NaZnAs (P4/nmm, no. 129)
functional: r2SCAN
static dielectric constant κ: 17.4

NiIn2GeO6 (R3, no. 146)
functional: r²SCAN+U and HSE06
static dielectric constant κ: 12.0

KLaTiO4 (P4/nmm)
functional: r2SCAN
static dielectric constant κ: 23.8

Cs3Bi2Cl9 (P-3m1, no. 164)
functional: r²SCAN and r²SCAN+rVV10
static dielectric constant κ: 8.6

PbFCl-type PbIF
functional: r²SCAN and r²SCAN+rVV10
static dielectric constant κ: 42.2

NiPt(CN)6 (Fm-3m, no. 225)
functional: r²SCAN and HSE06
static dielectric constant κ: 2.7

BaSbAsO6 (P312, no. 149)
functional: r2SCAN
static dielectric constant κ: 9.9

Zr3Ni3Sb4 (I-43d, no. 220)
functional: r2SCAN
static dielectric constant κ: 45.9

Sr8V6O19 (C2)
functional: r²SCAN+U and HSE06
static dielectric constant κ: 23.6

Sb4O5Br2 (P21/c)
functional: r2SCAN
static dielectric constant κ: 26.5

C6H4MoN6O8Zn2 (I-42m, no. 121)
functional: r²SCAN and r²SCAN+rVV10
static dielectric constant κ: 3.9

SrAs2O6 (P-31m, no. 162)
functional: r2SCAN
static dielectric constant κ: 9.6

orthorhombic CaZrO3 (Pnma, no. 62)
functional: r2SCAN
static dielectric constant κ: 37.5
measured: static permittivity 28 (ceramic, 293 K, at 5 GHz)

LuNbO4 (C2/m, no. 12)
functional: r2SCAN
static dielectric constant κ: 45.0
measured: LuNbO4 (C2/c): static permittivity 17.4 (ceramic, microwave frequency (GHz))

Ag2ZnF8 (P21/c, no. 14)
functional: r2SCAN
static dielectric constant κ: 6.2

MgCoCr4O8 (F-43m, no. 216)
functional: r²SCAN+U and HSE06
static dielectric constant κ: 9.1

Ti3GeO8 (C222, no. 21)
functional: r2SCAN
static dielectric constant κ: 27.7

SbS2 (C2/m, no. 12)
functional: r²SCAN and r²SCAN+rVV10
static dielectric constant κ: 127.0

Mn3O2(BO3) (Pbam, no. 55)
functional: r²SCAN+U and HSE06
static dielectric constant κ: 12.7

Cs4Mg3F10 (Cmce, no. 64)
functional: r2SCAN
static dielectric constant κ: 7.4

CaSn2O5 (P-1)
functional: r2SCAN
static dielectric constant κ: 14.5

UMo5O16 (P2, no. 3)
functional: r²SCAN+U and HSE06
static dielectric constant κ: 15.7

Sr5Ag2O8 (I4/mmm, no. 139)
functional: r2SCAN
static dielectric constant κ: 13.5

Sb2Se2S (R3m, no. 160)
functional: r²SCAN and r²SCAN+rVV10
static dielectric constant κ: 163.0

wurtz-stannite Cu2CdSiSe4
functional: r2SCAN
static dielectric constant κ: 10.6

SrCaSb (I4/mmm, no. 139)
functional: r²SCAN and r²SCAN+rVV10
static dielectric constant κ: 19.2

BaAu2O4 (I41/a, no. 88)
functional: r2SCAN
static dielectric constant κ: 10.1

BaSrMgSbP (Cmc21, no. 36)
functional: r²SCAN and r²SCAN+rVV10
static dielectric constant κ: 14.7

CoMn2O6 (C2/m, no. 12)
functional: r²SCAN+U+rVV10 and HSE06
static dielectric constant κ: 13.3

BaAl2GeS6 (P1)
functional: r2SCAN
static dielectric constant κ: 12.6

Ag2HgSiS4 (I-42m, no. 121)
functional: r2SCAN
static dielectric constant κ: 13.2

K2TiF6 (P63mc, no. 186)
functional: r2SCAN
static dielectric constant κ: 7.5